First-principles data

Within hybrid DFT (HSE06), orthorhombic Cu4Be2SiGeSe8 (Imm2, orthorhombic) (remark: doubtful: it includes the strain energy of another functional's geometry) is found to have an alloy formation enthalpy from the Amm2 parent compounds BeCu2SiSe4 and BeCu2GeSe4 of -0.282 meV per atom.